Computed values

Cs2MgZn3F12 (No. 166) by r2SCAN → μ_0M_s 0.085 T, spin polarization P at the Fermi energy -100 %
Sc6InSi2 (No. 71) by r2SCAN → d ln M/d ln V 0.55, bulk modulus 78.9 GPa